Task: estimate the r2SCAN with HSE06 band edges result for In on Zr's site in HfZrO4 [P21] (an ordered alloy, with the pure elements as reservoirs) (remark: not checked against measurements).
Answer: formation energy (EF = Eg/2) 5.98 eV and most stable charge state with the Fermi level at midgap -1 e